First-principles data

film of cubic HoTl (110) on cubic InSb (110) by r2SCAN+rVV10 (remark: this method failed a lab check: work of separation) → work of separation 1.32 J m-2
film of cubic Na2Se (111) on tetragonal CuGaSe2 (110) by r2SCAN+rVV10 → work of separation 0.364 J m-2, closest atomic contact across the interface 2.47 Å, interface dipole -2.21 eV
orthorhombic Rh2O3 (100)/tetragonal SnO (001) heterointerface by r2SCAN+rVV10 with HSE06 band edges → valence band offset of Rh2O3 with respect to SnO -0.188 eV, conduction band offset of Rh2O3 with respect to SnO 2.13 eV
film of orthorhombic PdSe2 (001) on chalcopyrite MgGeP2 (001) by r2SCAN+rVV10 → work of separation 0.586 J m-2, closest atomic contact across the interface 2.60 Å, interface dipole 0.243 eV
Fm-3m SrO(100) on P41212 SiO2(001) by r2SCAN+rVV10 with HSE06 band edges → valence band offset of SrO with respect to SiO2 1.71 eV, conduction band offset of SrO with respect to SiO2 -1.07 eV
hexagonal La (0001) on a cubic CsPbF3 (110) substrate by r2SCAN+rVV10 with HSE06 band edges (remark: this method failed a lab check: a barrier's change between two metals on one substrate) → Schottky barrier to the conduction band 1.07 eV, Schottky barrier to the valence band 1.69 eV
CdBr2/In2Se3-oct heterobilayer by r2SCAN+rVV10 with HSE06 band edges → conduction band offset of CdBr2 with respect to In2Se3-oct 1.86 eV
PtSeTe/InSe heterobilayer by r2SCAN+rVV10 with HSE06 band edges → conduction band offset of PtSeTe with respect to InSe 0.314 eV